SbInS3 (P21/m)
functional: HSE03
calculated smallest direct gap: 1.795 eV

Cu3RhHf2 (P4mm), at 4 GPa
functional: PBEsol
density of states within about 0.2 eV of the Fermi level: 0.499 states/eV per atom

YCu2GeAs (I4mm), on the lattice of YRu2GeAs
functional: SG4
calculated band gap: 0.00 eV

PtZrHfS6 (P3m1), +2.25% biaxial strain in the (0001) plane
functional: PET-OMAD-S+D3(BJ) (machine-learned potential)
remark: without LO-TO splitting
top optical phonon: 342 cm-1

Ru3W5 (Cmmm)
functional: HSE06
elastic Debye temperature: 401.4 K

WK2RbS4 (I-42m)
functional: HSE06
energy of formation: -0.98 eV/atom

Co4FeGe3 (P4/mmm)
functional: r2SCAN
volume: 12.0 Å³/atom

SiTe2 (I-42d)
functional: r2SCAN
highest zone-centre vibration of the computed cell: 377.5 cm⁻¹